Co replacing Ni (Co_{Ni}) (site 1 of 5) in GaNi14Mo (P4/mmm, No. 123) (1-in-28 replacement) was studied in DFT-PBEsol, where its density of states within about 0.4 eV of the Fermi energy equals 1.311 states/eV per atom, its DOS spin polarization near EF equals -35.92 %, its total spin moment ms of the cell equals 10.11 Bohr magnetons and its largest on-site spin moment equals 1.959 Bohr magnetons. a Zn3AuMg4(10-10) slab (R-3m, No. 166) (film thickness 6.6 Å) was studied in DFT-HSE06, where its E_vac − EF equals 3.94 eV. BiBa2KO5 (Immm, No. 71) was studied in vdW-DF2, where its average electron effective mass equals 0.65 m₀. Zn substituting for Si (next to 5 Ir and 4 Ta) in TaIrSi (P21/m) (1 in 12) was studied in DFT-r2SCAN, where its lattice parameter along the a axis equals 6.394 Å, its lattice parameter b equals 3.798 Å, its cell length c equals 10.95 Å, its average bond length at the dopant site (9 nearest neighbors) equals 2.582 Å and its volumetric strain based on volume per atom equals 0.319 %.